amorphous 1:1:2 indium-gallium-zinc oxide, Ga atom (bonded to 4 O at 1.80 to 1.92 Å), sample 1, generated by quenching, no defect introduced by LAK on r2SCAN geometries (remark: such values missed their lab check; a learned potential made the glass) -> nuclear quadrupole coupling constant C_Q of ⁷¹Ga 17.9 MHz
O-vacancy defect near the interface of an amorphous HfO$_{2}$ film on amorphous InGaZn$_{4}$O$_{7}$, 1.8 Å deep in a-InGaZn$_{4}$O$_{7}$ from interface 1, bonded to 1 Ga, 1 In and 2 Zn, for E$_{F}$ at the valence band edge of a-InGaZn$_{4}$O$_{7}$ and O$_{2}$ molecules as the reservoir by DFT-r2SCAN (remark: one site in one model; a lower structure may be missing; not checked against measurements) -> E$_{f}$ (q = +2) -0.68 eV
amorphous InGaZnO$_{4}$ quenched at 3 K/ps, O atom (bonded to 3 In; 3.92 Å from the defect) at an O vacancy holding one H (charge +1; as H on metal; the missing O was bonded to 1 In, 1 Ga and 2 Zn; nearest metals Ga at 1.9 Å, Zn at 2.1 Å, Zn at 2.5 Å, In at 2.6 Å and Ga at 3.5 Å) by DFT-r2SCAN (remark: not checked against measurements; a learned potential made the glass; without the cell's charged background, about 0.2 eV higher per unit of positive charge; with the core hole its sign may differ) -> initial-state O 1s binding energy relative to the average for oxygen in the defect-free film -0.55 eV, initial-state O 1s core-level binding energy shift relative to the same atom in the defect-free structure 0.02 eV
rock-salt hafnium(III) nitride [Fm-3m], orientation-averaged, single crystal, diffuse surface scattering (p = 0) by PBEsol + a Boltzmann size-effect model (remark: not checked against measurements; its bulk resistivity comes from a calculation that missed its lab check) -> resistivity of a 5 nm wide square wire at 295 K 23.5 μΩ cm, resistivity of a 10 nm wide square wire at 295 K 16.8 μΩ cm, resistivity of a 20 nm wide square wire at 295 K 13.6 μΩ cm, resistivity of a 50 nm wide square wire at 295 K 11.8 μΩ cm
SiO2 on Si(110), O atom (bonded to 2 Si at 1.61 to 1.62 Å with an angle of 153°; 2.5 Å from the defect's centre; 4.9 Å into the amorphous SiO2 from the interface) at an O vacancy (charge 0; 5.5 Å into the amorphous SiO2 from the interface) in a stack by PBEsol ΔSCF on HSE06 geometries (remark: atoms' shifts narrowly missed their lab check; one small model of the interface) -> O 1s core-electron binding energy shift (ΔCEBE), zeroed at the interior average of the amorphous SiO$_{2}$ film without the defect -0.10 eV, O 1s ΔBE (initial-state part, ref. mean BE inside a-SiO$_{2}$ without the defect) 0.08 eV, final-state shift ΔE$_{FS}$(O 1s) vs. the mean line inside a-SiO$_{2}$ without the defect -0.18 eV
unsupported (011) nanosheet comprising 8 cationic layers of orthorhombic Pca21-Hf$_{0.5}$Zr$_{0.5}$O$_{2}$, polarization along the c axis, alternating Hf/Zr layers, coverage of 1 HF per 37 Å² on each surface by r2SCAN+rVV10 (remark: the same calculation in HSE06 missed its lab check; it may have no barrier to the lower form; sensitive to the arrangement of H; only metastable; the k-mesh can miss a band edge) -> depth of the bulk valence band maximum below the vacuum level of the positive polar face 7.02 eV, bulk-based ionization potential (IP) of the negative polar face 8.95 eV
amorphous SiO$_{2}$ bearing 4.1 OH groups per square nanometer, C atom (in C3H9O3Si; bonded to 3 H and O; one of 3 alike) of the adsorbed product of the step O-H* + SiPh(OMe)3 → O-Si(OMe)3* + C6H6, adsorbate coverage of 0.69 per nm² by r2SCAN ΔSCF on r2SCAN+rVV10 geometries (remark: its lab check passed, but had no case like this; one small patch, and a learned potential made the glass; the surface is metastable, as it has a lower form; the product may have lower forms) -> C 1s XPS binding energy referred to the vacuum level of the surface before adsorption and calibrated to a single measured peak 292.23 eV
intermediate species in the gas-phase formation of CrO$_{2}$(SiH$_{2}$Cl)Cl from CrO$_{2}$Cl$_{2}$ and SiH$_{2}$ via insertion, singlet state, after bond formation but before bond cleavage by PBE0-D3(BJ)//ωB97X-D3(BJ) (remark: not checked against measurements) -> ΔH_298 with respect to the isolated reactants -112.8 kJ mol⁻¹
bare (100) face of TiN, MoCl5 adsorbed on a full inhibitor layer of butanethiol (bound by BuSH → C4H9S* + ½ H2; 5.6 per nm²), less one molecule per cell,, 1.78 nm² supercell, gas pressure 10 Pa by transition-state theory on rev-vdW-DF2//r2SCAN+rVV10 (remark: not checked against measurements; the adsorbed precursor is ionized, so this holds only at about one per cell; the reference layer relaxed to a lower form; with estimated vibrations) -> log10(θ) at adsorption-desorption equilibrium for the intact molecule, 400 °C, reactions ignored -7.0
beta-Si3N4 [P63/m], interstitial Ta, charge +3, spin 1, about S6 symmetry, nucleus: Si with 4 N at 1.69 to 1.78 Å, 2.86 Å from the atom with the most spin, mean of 6 alike by r2SCAN on HSE06 geometries -> Voronoi atomic spin population ρ 0.017 electrons
gas-phase reaction Mo(NEtMe)6 → Mo(NHMe)(NEtMe)5 + C2H4 by transition-state theory on PBE0-D3(BJ) (remark: not checked against measurements) -> common logarithm of the unimolecular rate coefficient in the high-pressure limit (s⁻¹), 200 °C -14.6, common logarithm of the unimolecular rate coefficient in the high-pressure limit (s⁻¹), 300 °C -9.6, common logarithm of the unimolecular rate coefficient in the high-pressure limit (s⁻¹), 400 °C -6.1
porous OSG (SiCOH) with CH3/Si = 2/3 (Si$_{27}$C$_{18}$O$_{45}$H$_{54}$ cell), reaction Si-CH3 + H2 → Si-H + CH4 of one molecule with one Si-CH3 bond, attack at the Si of one SiO3C1 unit, 1.84 Å bond taken as typical, leaving C attached to 3 H and 1 Si at 111°, 111° and 111° to this bond by r2SCAN+rVV10 (remark: barely checked against measurements; the glass is a bond-switching model; other bonds change too; probably about 0.2 eV too low, to judge by coupled cluster on molecules) -> energy of the activated complex relative to the free gas and the bare glass 3.01 eV, activation energy relative to the molecule's lowest-energy state next to the bond 3.08 eV
AlN(0001) with 3/4 ML NH$_{2}$ and 1/4 ML NH$_{3}$ on the top-layer Al atoms, methoxo(methyl)bis(methylcyclopentadienyl)hafnium adsorbed, 1.00 nm² supercell, gas pressure 10 Pa by transition-state theory on rev-vdW-DF2//r2SCAN+rVV10 (remark: not checked against measurements; the polar slab has an unscreened field) -> log10(θ) at adsorption-desorption equilibrium for the intact molecule, 250 °C, reactions ignored -8.0
gas-phase reaction e + SbO$_{2}$Br → SbO$_{2}$ + Br⁺ + 2e by PBE0-D3(BJ)//ωB97X-D3(BJ) (remark: not checked against measurements) -> thermodynamic energy threshold E$_{thr}$ at 0 K 13.77 eV
clean Si(001)-2×1, with its top layer of P, neutral Sn atom on Si's site, cell area 2.36 nm² by r2SCAN+rVV10 (remark: this method missed its lab check; includes a rearrangement of the surface) -> segregation energy from the ninth atomic layer to the third atomic layer (under a dimer row) (negative if favourable) 0.40 eV
clean (111) surface of platinum, reaction Hf(NMe2)4 → C8H23HfN4* + H* (by C-H scission; Hf(NMe2)4 = tetrakis(dimethylamido)hafnium) at a full inhibitor layer of acetylacetone (enol) (bound by Hacac → C5H7O2* + ½ H2; 2.4 per nm²), surface cell area 1.67 nm² by r2SCAN+rVV10 -> Bader atomic charge of the C atom taking part in the reaction, at the transition state 0.51 e, Bader atomic charge of the H atom taking part in the reaction, at the transition state -0.02 e